Relaxed structures from a DFT study of a CuInP2S6-type monolayer of CuGaP2Se6

They can include metastable forms, forms that only their symmetry keeps from distorting, and reference structures, such as a clean host or a free molecule. Many lattices were held, and may come from another functional.

A free-standing sheet (1 Cu, 1 Ga, 2 P and 6 Se atoms), relaxed in r2SCAN+rVV10 with the lattice free:
10
Lattice="5.407 -3.1217 0 5.407 3.1217 0 0 0 18" pbc="T T F"
Se 5.438 -0.993 7.347
Se 8.955 -1.038 7.347
Se 7.235 2.03 7.347
P 0 0 7.892
Cu 3.605 0 9
Ga 7.209 0 9
P 0 0 10.108
Se 7.235 -2.03 10.653
Se 5.438 0.993 10.653
Se 8.955 1.038 10.653

A free-standing sheet (2 Cu, 2 Ga, 4 P and 12 Se atoms), relaxed in r2SCAN+rVV10:
20
Lattice="5.4708 -3.1586 0 10.9416 6.3171 0 0 0 18" pbc="T T F"
Se 12.651 5.091 7.144
Se 5.679 -1.014 7.191
Se 14.51 2.193 7.206
Se 9.046 -0.875 7.335
Se 11.008 2.091 7.418
Se 7.297 2.022 7.452
Cu 3.627 -0.013 7.655
P 16.369 3.161 7.785
P 5.519 3.152 7.993
Ga 12.826 3.11 8.923
Ga 7.222 0.028 9.077
P 5.441 -3.12 10.007
P 5.494 3.122 10.215
Cu 9.116 3.135 10.345
Se 14.515 4.172 10.548
Se 7.249 -2.055 10.582
Se 11.132 4.238 10.665
Se 5.585 1.028 10.794
Se 12.695 1.252 10.809
Se 9.025 0.867 10.856

A free-standing sheet (2 Cu, 2 Ga, 4 P and 12 Se atoms), relaxed in r2SCAN+rVV10:
20
Lattice="5.4708 -3.1586 0 10.9416 6.3171 0 0 0 18" pbc="T T F"
Se 5.502 -1.046 7.298
Se 9.096 -1.029 7.298
Se 7.284 2.075 7.298
Se 10.973 2.112 7.298
Se 14.567 2.13 7.298
Se 12.755 5.233 7.298
P 0 0 7.863
P 5.471 3.159 7.863
Ga 7.294 0 8.761
Ga 12.765 3.159 8.761
P 0 0 10.085
P 5.471 3.159 10.085
Cu 3.647 0 10.25
Cu 9.118 3.159 10.25
Se 7.199 -1.916 10.702
Se 9.001 0.876 10.702
Se 5.683 1.041 10.702
Se 12.67 1.242 10.702
Se 14.472 4.034 10.702
Se 11.153 4.199 10.702

A free-standing sheet (1 Cu, 1 Ga, 2 P and 6 Se atoms), relaxed in r2SCAN with the lattice free:
10
Lattice="5.4977 -3.1741 0 5.4977 3.1741 0 0 0 18" pbc="T T F"
Se 5.551 -1.064 7.321
Se 9.142 -1.009 7.321
Se 7.298 2.073 7.321
P 0 0 7.894
Ga 7.33 0 8.785
P 0 0 10.12
Cu 3.665 0 10.345
Se 7.229 -1.93 10.738
Se 9.053 0.877 10.738
Se 5.709 1.053 10.738

A free-standing sheet (1 Cu, 1 Ga, 2 P and 6 Se atoms), relaxed in r2SCAN:
10
Lattice="5.4977 -3.1741 0 5.4977 3.1741 0 0 0 18" pbc="T T F"
Se 5.536 -1.033 7.359
Se 9.122 -1.037 7.359
Se 7.333 2.07 7.359
P 0 0 7.892
Cu 3.665 0 9
Ga 7.33 0 9
P 0 0 10.108
Se 7.333 -2.07 10.641
Se 5.536 1.033 10.641
Se 9.122 1.037 10.641

A free-standing sheet (1 Cu, 1 Ga, 2 P and 6 Se atoms), relaxed in r2SCAN:
10
Lattice="5.4977 -3.1741 0 5.4977 3.1741 0 0 0 18" pbc="T T F"
Se 5.55 -1.064 7.295
Se 9.142 -1.01 7.296
Se 7.298 2.074 7.294
P 0 0 7.869
Ga 7.329 0.001 8.759
P 0 0 10.094
Cu 3.665 0 10.319
Se 7.229 -1.931 10.713
Se 9.053 0.877 10.712
Se 5.71 1.053 10.711

A free-standing sheet (1 Cu, 1 Ga, 2 P and 6 Se atoms), relaxed in r2SCAN with the lattice free:
10
Lattice="5.4312 -3.1357 0 5.4312 3.1357 0 0 0 18" pbc="T T F"
Se 5.466 -1.005 7.348
Se 9 -1.035 7.348
Se 7.259 2.041 7.348
P 0 0 7.891
Cu 3.621 0 9
Ga 7.242 0 9
P 0 0 10.109
Se 7.259 -2.041 10.652
Se 5.466 1.005 10.652
Se 9 1.035 10.652

A free-standing sheet (1 Cu, 1 Ga, 2 P and 6 Se atoms), relaxed in r2SCAN:
10
Lattice="5.4977 -3.1741 0 5.4977 3.1741 0 0 0 18" pbc="T T F"
Se 5.519 -1.225 7.165
Se 7.157 1.886 7.274
Se 3.542 1.913 7.524
P 5.416 3.057 7.888
Cu 4.406 0 9
Ga 7.303 0 9
P 5.416 -3.057 10.112
Se 3.542 -1.913 10.476
Se 7.157 -1.886 10.726
Se 5.519 1.225 10.835

A free-standing sheet (1 Cu, 1 Ga, 2 P and 6 Se atoms), relaxed in r2SCAN:
10
Lattice="5.4977 -3.1741 0 5.4977 3.1741 0 0 0 18" pbc="T T F"
Se 5.607 -1.085 7.302
Se 7.362 2.021 7.36
Se 3.655 2.094 7.39
P 5.525 3.155 7.891
Cu 3.37 0 9
Ga 7.309 0 9
P 5.525 -3.155 10.109
Se 3.655 -2.094 10.61
Se 7.362 -2.021 10.64
Se 5.607 1.085 10.698

A free-standing sheet (1 Cu, 1 Ga, 2 P and 6 Se atoms), relaxed in r2SCAN while held at one point of the path of reversal:
10
Lattice="5.4977 -3.1741 0 5.4977 3.1741 0 0 0 18" pbc="T T F"
Se 5.603 -1.08 7.323
Se 7.359 2.024 7.374
Se 3.654 2.098 7.404
P 5.524 3.157 7.907
Cu 3.379 -0.004 9.016
Ga 7.311 0.001 9.016
P 5.525 -3.156 10.124
Se 3.655 -2.096 10.627
Se 7.362 -2.024 10.655
Se 5.605 1.082 10.711

A free-standing sheet (2 Cu, 2 Ga, 4 P and 12 Se atoms), relaxed in r2SCAN:
20
Lattice="5.4977 -3.1741 0 10.9954 6.3482 0 0 0 18" pbc="T T F"
Se 12.706 5.125 7.144
Se 5.706 -1.021 7.193
Se 14.587 2.227 7.192
Se 9.094 -0.876 7.338
Se 7.313 2.013 7.443
Se 11.087 2.082 7.403
Cu 3.645 -0.009 7.605
P 16.448 3.182 7.782
P 5.548 3.16 7.991
Ga 12.893 3.122 8.917
Ga 7.252 0.03 9.083
P 5.46 -3.137 10.009
P 5.527 3.14 10.218
Cu 9.165 3.152 10.395
Se 7.255 -2.054 10.597
Se 14.58 4.166 10.557
Se 11.188 4.264 10.662
Se 5.631 1.049 10.808
Se 12.756 1.256 10.807
Se 9.081 0.87 10.856

A free-standing sheet (2 Cu, 2 Ga, 4 P and 12 Se atoms), relaxed in r2SCAN:
20
Lattice="5.4977 -3.1741 0 10.9954 6.3482 0 0 0 18" pbc="T T F"
Se 5.551 -1.064 7.291
Se 9.142 -1.009 7.291
Se 7.298 2.073 7.291
Se 11.049 2.11 7.291
Se 14.639 2.165 7.291
Se 12.796 5.247 7.291
P 0 0 7.865
P 5.498 3.174 7.865
Ga 7.33 0 8.756
Ga 12.828 3.174 8.756
P 0 0 10.091
P 5.498 3.174 10.091
Cu 3.665 0 10.316
Cu 9.163 3.174 10.316
Se 7.229 -1.93 10.709
Se 9.053 0.877 10.709
Se 5.709 1.053 10.709
Se 12.727 1.244 10.709
Se 14.55 4.052 10.709
Se 11.207 4.227 10.709

A free-standing sheet (1 Cu, 1 Ga, 2 P and 6 Se atoms), relaxed in PBEsol with the lattice free:
10
Lattice="5.3725 -3.1018 0 5.3725 3.1018 0 0 0 18" pbc="T T F"
Se 8.881 -1.061 7.354
Se 5.386 -0.957 7.354
Se 7.223 2.018 7.354
P 0 0 7.89
Cu 3.582 0 9
Ga 7.163 0 9
P 0 0 10.11
Se 7.223 -2.018 10.646
Se 5.386 0.957 10.646
Se 8.881 1.061 10.646

A free-standing sheet (2 Cu, 2 Ga, 4 P and 12 Se atoms), relaxed in PBEsol:
20
Lattice="5.4352 -3.138 0 10.8704 6.276 0 0 0 18" pbc="T T F"
Se 12.579 5.027 7.123
Se 5.664 -0.975 7.187
Se 14.387 2.183 7.183
Se 8.964 -0.876 7.337
Se 10.914 2.096 7.424
Se 7.282 2.01 7.47
Cu 3.601 -0.025 7.653
P 16.264 3.144 7.767
P 5.482 3.127 8.005
Ga 12.735 3.095 8.914
Ga 7.183 0.024 9.086
P 5.403 -3.103 9.995
P 5.461 3.105 10.233
Cu 9.048 3.106 10.347
Se 14.405 4.174 10.53
Se 7.228 -2.052 10.576
Se 11.065 4.187 10.663
Se 5.568 0.999 10.817
Se 12.629 1.28 10.813
Se 8.934 0.855 10.878

A free-standing sheet (2 Cu, 2 Ga, 4 P and 12 Se atoms), relaxed in PBEsol:
20
Lattice="5.4352 -3.138 0 10.8704 6.276 0 0 0 18" pbc="T T F"
Se 1.843 -1.057 7.303
Se 5.429 -1.013 7.303
Se 3.598 2.071 7.303
Se 7.278 2.081 7.303
Se 10.865 2.125 7.303
Se 9.033 5.209 7.303
P 0 0 7.859
P 5.435 3.138 7.859
Ga 7.247 0 8.751
Ga 12.682 3.138 8.751
P 0 0 10.085
P 5.435 3.138 10.085
Cu 3.623 0 10.236
Cu 9.059 3.138 10.236
Se 7.166 -1.873 10.697
Se 8.91 0.867 10.697
Se 5.665 1.007 10.697
Se 12.601 1.265 10.697
Se 14.345 4.005 10.697
Se 11.1 4.145 10.697

A free-standing sheet (1 Cu, 1 Ga, 2 P and 6 Se atoms), relaxed in LDA with the lattice free:
10
Lattice="5.3235 -3.0735 0 5.3235 3.0735 0 0 0 18" pbc="T T F"
Se 8.793 -1.065 7.368
Se 5.328 -0.935 7.368
Se 7.173 2 7.368
P 0 0 7.895
Cu 3.549 0 9
Ga 7.098 0 9
P 0 0 10.105
Se 7.173 -2 10.632
Se 5.328 0.935 10.632
Se 8.793 1.065 10.632

A free-standing sheet (2 Cu, 2 Ga, 4 P and 12 Se atoms), relaxed in LDA:
20
Lattice="5.3805 -3.1064 0 10.761 6.2129 0 0 0 18" pbc="T T F"
Se 12.461 4.964 7.131
Se 5.609 -0.958 7.196
Se 14.234 2.128 7.213
Se 8.867 -0.871 7.341
Se 7.237 2.012 7.494
Se 10.772 2.099 7.454
Cu 3.565 -0.026 7.661
P 16.1 3.105 7.774
P 5.425 3.103 8.01
Ga 12.602 3.069 8.919
Ga 7.118 0.022 9.081
P 5.355 -3.07 9.99
P 5.4 3.07 10.226
Cu 8.956 3.074 10.339
Se 7.193 -2.047 10.546
Se 14.266 4.167 10.506
Se 10.954 4.137 10.659
Se 5.487 0.965 10.787
Se 12.507 1.272 10.804
Se 8.83 0.848 10.869

A free-standing sheet (2 Cu, 2 Ga, 4 P and 12 Se atoms), relaxed in LDA:
20
Lattice="5.3805 -3.1064 0 10.761 6.2129 0 0 0 18" pbc="T T F"
Se 1.858 -1.025 7.322
Se 5.339 -0.985 7.322
Se 3.564 2.01 7.322
Se 7.238 2.081 7.322
Se 10.72 2.121 7.322
Se 8.944 5.117 7.322
P 0 0 7.861
P 5.38 3.106 7.861
Ga 7.174 0 8.739
Ga 12.554 3.106 8.739
P 0 0 10.074
P 5.38 3.106 10.074
Cu 3.587 0 10.222
Cu 8.967 3.106 10.222
Se 7.102 -1.844 10.678
Se 8.807 0.86 10.678
Se 5.613 0.984 10.678
Se 12.483 1.262 10.678
Se 14.188 3.966 10.678
Se 10.993 4.091 10.678

A free-standing sheet (2 Cu, 2 Ga, 4 P and 12 Se atoms), loosely relaxed in r2SCAN+rVV10:
20
Lattice="5.4708 -3.1586 0 10.9416 6.3171 0 0 0 18" pbc="T T F"
Se 12.443 5.094 7.05
Se 14.291 2.281 7.121
Se 5.609 -1.006 7.214
Se 10.87 1.901 7.296
Se 3.588 1.888 7.621
Se 7.396 2.047 7.667
P 16.248 3.189 7.68
P 5.432 3.035 8.095
Ga 12.511 3.259 8.811
Cu 4.258 -0.018 9.044
Cu 8.623 3.774 8.96
Ga 7.336 -0.072 9.19
P 16.154 3.162 9.907
Se 3.374 -1.949 10.335
P 10.879 -0.028 10.322
Se 10.611 4.149 10.381
Se 6.982 -2.172 10.706
Se 12.565 1.295 10.789
Se 5.6 0.981 10.882
Se 8.959 0.787 10.951

A free-standing sheet (2 Cu, 2 Ga, 4 P and 12 Se atoms), loosely relaxed in r2SCAN+rVV10:
20
Lattice="10.9416 -6.3171 0 5.4708 3.1586 0 0 0 18" pbc="T T F"
Se 14.452 -4.011 7.142
Se 11.012 -4.172 7.204
Se 7.179 1.92 7.188
Se 5.619 -1.066 7.337
Se 12.676 -1.09 7.423
Se 9 -0.998 7.458
Cu 3.602 0.037 7.64
P 10.92 -6.267 7.782
P 10.869 -0.022 7.996
Ga 12.643 -3.174 8.923
Ga 7.318 0.07 9.081
P 10.945 -6.295 10.005
P 10.857 0.014 10.219
Cu 9.056 -3.131 10.351
Se 12.723 -5.165 10.545
Se 5.495 1.082 10.578
Se 14.473 -2.269 10.663
Se 11.107 -2.128 10.813
Se 8.997 0.982 10.798
Se 7.137 -1.918 10.859
